Simulation summary

compound  space group  system  method  remark  formation energy E_f [eV]
InSiS3  -  neutral In-site vacancy in a sheet, 30-atom simulation cell, with respect to the elemental phases  HSE  doubtful: it includes the strain energy of another functional's geometry  2.16
trigonal Pt5S4Se3Te3  P3m1  neutral Te-on-S antisite defect (site 3 of 4), 45-atom simulation cell, with respect to the elemental phases  PET-OMat-S (machine-learned potential)  doubtful: it includes the strain energy of another functional's geometry  -0.19
cubic Cr4CoCuS8  F-43m  neutral Cu self-interstitial, 28-atom simulation cell, with respect to the elemental phases  GGA-PBEsol  doubtful  0.95
Mg5Zn  P4/mmm  neutral H interstitial, 54-atom cell, Zn-rich  GGA-PBEsol  -  -0.01
Zr6RuTe2  P31m  neutral Ru-on-Zr antisite (14-fold site), 27-atom cell, from the pure elements  PET-OMAD-S (machine-learned potential)  -  1.52
trigonal Zn3Hg2CdS6  P3m1  neutral Hg-site vacancy (site 1 of 2), 48-atom simulation cell, with respect to the elemental phases  TM  doubtful: it includes the strain energy of another functional's geometry  1.79
rhombohedral Bi2AgPtO6  R3  neutral N at an interstitial site, 30-atom simulation cell, with respect to the elemental phases  HSE  doubtful: it includes the strain energy of another functional's geometry  2.57
monoclinic Al2Ga4Ca3  C2/m  neutral Al-on-Ca antisite defect (12-fold site), 27-atom simulation cell, with respect to the elemental phases  PET-OMAD-S (machine-learned potential)  -  2.36
tetragonal AlGaIn2As4  P-4m2  neutral Ga-site vacancy, 32-atom simulation cell, with respect to the elemental phases  DFT-LDA  doubtful: it includes the strain energy of another functional's geometry  3.31
TiAgAl2  P4/mmm  neutral Ti-on-Ag antisite, 32-atom cell, from the pure elements  HSE  doubtful: it includes the strain energy of another functional's geometry  0.19
Pb4SSe3  Pmm2  neutral Cu interstitial, 32-atom cell, from the pure elements  DFT-LDA  doubtful: it includes the strain energy of another functional's geometry  0.83
rhombohedral Ti5Si  R32  neutral N at an interstitial site, Ti-rich case, periodic cell with 24 atoms  HSE  doubtful: it includes the strain energy of another functional's geometry  -2.17